First-principles data

r2SCAN+rVV10 run on monoclinic (P21/c) Hf0.5Zr0.5O2 with Al on 12.5% of the cation sites, Si on 6.25% of the cation sites and compensating vacancies on 3.12% of the O sites, stress-free, one quasi-random Hf13Zr13Al4Si2O62 cell finished: ECN of Si = 4.0, d_mean(Si), bond length = 1.649 Å, ECN of O = 2.8, d_mean(O), bond length = 2.019 Å
r2SCAN+rVV10 run on HfO2 with the monoclinic P21/c structure and 6.25% cationic substitution by Si, clamped to the polar phase's (111) plane at +1% biaxial strain, in its own lowest orientation, one quasi-random Hf30Si2O64 cell (remark: the monoclinic phase is strongly distorted) finished: ECN of Si = 4.0, d_mean(Si), bond length = 1.666 Å, ECN of Hf = 6.1, d_mean(Hf), bond length = 2.109 Å, ECN of O = 2.8, d_mean(O), bond length = 2.055 Å
r2SCAN+rVV10 run on Si-doped o-ZrO2 (Pca2₁) at 6.25% of the cation sites, with the dopants layered in successive adjacent cation planes perpendicular to b, stress-free, Zr30Si2O64 cell finished: ECN of Si = 4.7, d_mean(Si), bond length = 1.743 Å, ECN of Zr = 6.5, d_mean(Zr), bond length = 2.134 Å, ECN of O = 3.1, d_mean(O), bond length = 2.085 Å
r2SCAN+rVV10 run on rutile TiO2–SiO2 with (100) superlattice ordering, 3 and 1 cation planes in turn, stress-free, space group P2/m (remark: not checked against measurements) finished: ECoN(Si) = 5.9, maximum displacement d_max of Si from its ideal site = 0.00 Å, maximum displacement d_max of O from its ideal site = 0.17 Å
r2SCAN+rVV10 run on 6.25 cat.% La + 3.12 cat.% Si co-doped tetragonal Hf0.5Zr0.5O2 (P42/nmc) with compensating O vacancies on 1.56% of O sites, stress-free, one quasi-random Zr15Hf14La2SiO63 cell (remark: the tetragonal cell is distorted, and is tetragonal only on average) finished: ECN of Si = 4.0, d_mean(Si), bond length = 1.668 Å, ECN of O = 3.2, d_mean(O), bond length = 2.118 Å
r2SCAN+rVV10 run on tetragonal (P42/nmc) Hf0.5Zr0.5O2 doped with 6.25 at.% Si (cation basis), clamped to the polar phase's (001) plane at +2% biaxial strain, in its own lowest orientation, one quasi-random Hf15Zr15Si2O64 cell (remark: the tetragonal cell is distorted, and is tetragonal only on average) finished: ECN of Si = 4.0, d_mean(Si), bond length = 1.673 Å, ECN of Hf = 6.0, d_mean(Hf), bond length = 2.115 Å, ECN of Zr = 6.3, d_mean(Zr), bond length = 2.140 Å
r2SCAN+rVV10 run on Hf0.5Zr0.5O2 + 9.38 at.% Si (cation basis), orthorhombic Pbca, antipolar, stress-free, one quasi-random Zr15Hf14Si3O64 cell finished: ECN of Si = 4.5, d_mean(Si), bond length = 1.729 Å, ECN of Hf = 6.8, d_mean(Hf), bond length = 2.130 Å, ECN of Zr = 6.7, d_mean(Zr), bond length = 2.141 Å
r2SCAN+rVV10 run on oxygen-deficient antipolar Pbca Hf0.5Zr0.5O2 with cation fractions of 12.5% Gd and 6.25% Si compensated by vacancies at 3.12% of the oxygen positions, stress-free, one quasi-random Hf13Zr13Gd4Si2O62 cell finished: ECN of Si = 4.3, d_mean(Si), bond length = 1.706 Å, ECN of O = 3.0, d_mean(O), bond length = 2.087 Å
r2SCAN+rVV10 run on antipolar orthorhombic (Pbca) ZrO2 with Si on 12.5% of the cation sites, with the dopants filling adjacent cation planes in turn, normal to the polar phase's c axis, stress-free, Zr28Si4O64 cell finished: ECN of Si = 4.6, d_mean(Si), bond length = 1.723 Å, ECN of Zr = 6.7, d_mean(Zr), bond length = 2.144 Å, ECN of O = 2.9, d_mean(O), bond length = 2.044 Å
r2SCAN+rVV10 run on Hf0.5Zr0.5O2 + 6.25 at.% Si (cation basis), orthorhombic Pbca, antipolar, stress-free, one quasi-random Hf15Zr15Si2O64 cell finished: ECN of Si = 4.6, d_mean(Si), bond length = 1.762 Å, ECN of Hf = 6.8, d_mean(Hf), bond length = 2.131 Å, ECN of Zr = 6.8, d_mean(Zr), bond length = 2.143 Å
r2SCAN+rVV10 run on tetragonal (P42/nmc) Hf0.5Zr0.5O2 with La on 12.5% of the cation sites, Si on 6.25% of the cation sites and compensating vacancies on 3.12% of the O sites, stress-free, one quasi-random Hf13Zr13La4Si2O62 cell (remark: the tetragonal cell is distorted, and is tetragonal only on average) finished: ECN of Si = 4.0, d_mean(Si), bond length = 1.643 Å, ECN of O = 3.1, d_mean(O), bond length = 2.102 Å